{"formula": "rhombohedral MgCd3Se4", "sg": "R-3m", "case": "neutral native Mg interstitial, periodic cell with 32 atoms", "xc": "r2SCAN", "largest shift of a host atom [Å]": 0.405}
{"formula": "tetragonal Mg3S2Se", "sg": "I-4m2", "case": "neutral native Mg interstitial, periodic cell with 30 atoms", "xc": "PBEsol", "largest shift of a host atom [Å]": 0.465}
{"formula": "trigonal PtNa2C2", "sg": "P-3m1", "case": "neutral native Na interstitial, periodic cell with 30 atoms", "xc": "r2SCAN", "largest shift of a host atom [Å]": 0.433}
{"formula": "tetragonal Co3S4 (cobalt(II,III) sulfide)", "sg": "I41/amd", "case": "neutral N interstitial, periodic cell with 28 atoms", "xc": "PBE", "largest shift of a host atom [Å]": 0.683}
{"formula": "trigonal Ga4In2Sb3As3", "sg": "P3m1", "case": "neutral native Ga interstitial, periodic cell with 36 atoms", "xc": "PBE", "largest shift of a host atom [Å]": 2.658}
{"formula": "wurtzite AlN", "sg": "P63mc", "case": "neutral H interstitial, 36-atom cell", "xc": "r2SCAN", "largest shift of a host atom [Å]": 0.036}
{"formula": "orthorhombic TiWSi2", "sg": "Imm2", "case": "neutral O interstitial, periodic cell with 32 atoms", "xc": "PBE", "largest shift of a host atom [Å]": 1.055}
{"formula": "tetragonal HfZrO4 (hafnium zirconate)", "sg": "I41/a", "case": "neutral native Hf interstitial, periodic cell with 24 atoms", "xc": "r2SCAN", "largest shift of a host atom [Å]": 0.227}
{"formula": "tetragonal Ti5Se4", "sg": "I4/m", "case": "neutral C interstitial, periodic cell with 27 atoms", "xc": "r2SCAN", "largest shift of a host atom [Å]": 0.853}
{"formula": "delta-tungsten monocarbide", "case": "neutral O interstitial, periodic cell with 36 atoms", "xc": "PBEsol", "largest shift of a host atom [Å]": 0.623}
{"formula": "orthorhombic SnGeSi2O8", "sg": "Imm2", "case": "neutral H interstitial, periodic cell with 36 atoms", "xc": "PBEsol", "largest shift of a host atom [Å]": 0.274}
{"formula": "rhombohedral Sn3Ge3N8", "sg": "R3", "case": "neutral native Ge interstitial, periodic cell with 28 atoms", "xc": "PBEsol", "largest shift of a host atom [Å]": 1.151}
{"formula": "hexagonal NbC (columbium carbide)", "sg": "P63/mmc", "case": "neutral O interstitial, periodic cell with 36 atoms", "xc": "PBE", "largest shift of a host atom [Å]": 0.580}
{"formula": "CdZnSnO4", "sg": "Pmma", "case": "neutral Sn interstitial, 28-atom cell", "xc": "PBE", "largest shift of a host atom [Å]": 1.399}
{"formula": "tetragonal SrBaCl4", "sg": "P4/mmm", "case": "neutral native Cl interstitial, periodic cell with 24 atoms", "xc": "PBEsol", "largest shift of a host atom [Å]": 0.121}
{"formula": "ε-triiron nitride", "case": "neutral native N interstitial, periodic cell with 24 atoms", "xc": "PBE", "largest shift of a host atom [Å]": 0.067}
{"formula": "trigonal TiSi3C4", "sg": "P3m1", "case": "neutral native Ti interstitial, periodic cell with 32 atoms", "xc": "PBEsol", "largest shift of a host atom [Å]": 0.825}
{"formula": "triclinic Zn2Hg3CdTe6", "sg": "P1", "case": "neutral native Hg interstitial, periodic cell with 24 atoms", "xc": "PBEsol", "largest shift of a host atom [Å]": 0.301}
{"formula": "monoclinic NbAsP", "sg": "C2/m", "case": "neutral Nb on the P site, periodic cell with 36 atoms", "xc": "PBEsol", "largest shift of a host atom [Å]": 0.301}
{"formula": "half-Heusler lanthanum platinum bismuthide", "case": "neutral native Bi interstitial, periodic cell with 24 atoms", "xc": "PBE", "largest shift of a host atom [Å]": 0.127}
{"formula": "orthorhombic BN (boron nitride)", "sg": "Cmc21", "case": "neutral native B interstitial, 32-atom simulation cell, +1% equibiaxial strain parallel to (11-20)", "xc": "PBEsol", "largest shift of a host atom [Å]": 0.732}
{"formula": "rhombohedral MnS (manganous sulfide)", "sg": "R-3m", "case": "neutral O interstitial, periodic cell with 28 atoms", "xc": "PBEsol", "largest shift of a host atom [Å]": 0.682}
{"formula": "cubic AgZr3", "sg": "Pm-3m", "case": "neutral O interstitial, periodic cell with 32 atoms", "xc": "r2SCAN", "largest shift of a host atom [Å]": 0.094}
{"formula": "trigonal NbTaC", "sg": "P3m1", "case": "neutral O interstitial, periodic cell with 27 atoms", "xc": "PBEsol", "largest shift of a host atom [Å]": 0.106}